DFT results

According to DSH, Ga substituting for Pb (site 1 of 3) in SrPb3Ti4O12 [Amm2] (1 in 6) has a calculated occupied-unoccupied gap of 2.092 eV, a M<sub>tot</sub> per cell of 1 Bohr magnetons and a largest local magnetic moment (spin contribution) of 0.226 Bohr magnetons.
According to r2SCAN+D3(BJ), Ta<sub>12</sub>S<sub>23</sub>Br [#157] has a density of states within about 0.4 eV of the Fermi energy of 0.533 states/eV per atom.
At the PET-OMat-S (machine-learned potential) level, Rh<sub>8</sub>MoTa [#65] shows a shear modulus (VRH average) of 121.5 GPa, a Young's modulus (Voigt–Reuss–Hill average) of 311.0 GPa, a highest Γ-point phonon frequency of the simulation cell of 220.8 cm^-1, a MoRh<sub>4</sub>–TaRh<sub>4</sub> mixing energy (I4/mmm endmembers as reference) of -10.32 meV atom⁻¹, a polycrystalline Poisson's ratio ν (Hill average) of 0.280 and a polycrystalline longitudinal sound velocity of 5.639 km s⁻¹.
According to DFT-LDA, δ-Al<sub>3</sub>Pd<sub>2</sub>(10-10) surface (18.2 Å film) has a work function of 4.76 eV.
At the r²SCAN level, AgNa<sub>2</sub>Cl<sub>3</sub>(001) surface [#139] (8.3 Å film) shows a calculated energy band gap of 2.67 eV.
According to vdW-DF2, GaMg<sub>2</sub>(10-10) surface [#189] (4.7 Å film) (remark: doubtful: it includes the strain energy of another functional's geometry) has a γ<sub>surf</sub> of 0.44 J/m².
According to r²SCAN, neutral Mg<sub>Ni</sub> in NiMgCaGe<sub>2</sub> [#119] (25-atom cell, from the pure elements) has a formation energy of -0.13 eV.
According to HSE, the (110) surface plane of NiB (nickel monoboride) [#141] (5.2 Å film) has a calculated energy band gap of 0.00 eV. In the lab, bulk NiB (Cmcm) shows a band gap of 0 eV (metallic, no gap).
At the DFT-LDA level, neutral v<sub>Ag</sub> (next to 10 Ag and 2 Cr) in Ag<sub>8</sub>Cr [#139] (27-atom cell) shows a density of states within about 0.4 eV of the Fermi energy of 0.327 states/eV per atom, a M<sub>tot</sub> per cell of 13.53 Bohr magnetons and a largest local magnetic moment (spin contribution) of 4.181 Bohr magnetons.
At the DFT-LDA level, In<sub>3</sub>AsS<sub>3</sub>(010) surface [#8] (6.1 Å film) shows an ionization energy of 5.66 eV.
According to r²SCAN, Al2NAs [Pmn21] has an average volume per atom of 15.4 A^3/atom.
At the r²SCAN level, a sheet of Hf<sub>2</sub>S<sub>2</sub>TeSe shows an E<sub>form</sub> of -1.54 eV per atom.
According to HSE, VTi<sub>2</sub>Si<sub>6</sub>(001) surface [#21] (6.5 Å film) has a density of states within about 0.2 eV of the Fermi energy of 0.661 states/eV per atom.
According to GGA-PBEsol, CuLaMgP<sub>2</sub> [#156] has an electron effective mass m* of 0.47 mₑ.
At the HSE level, Sc<sub>V</sub> (next to 4 Se and 2 Te) in V<sub>2</sub>Mo<sub>2</sub>Se<sub>7</sub>Te [#8] (1 in 4) (remark: doubtful: it includes the strain energy of another functional's geometry) shows an energy of substitution of -0.54 eV.
According to HSE, neutral Y<sub>Sc</sub> in PtRhScY [#99] (32-atom cell) has a density of states within about 0.4 eV of the Fermi energy of 0.434 states/eV per atom.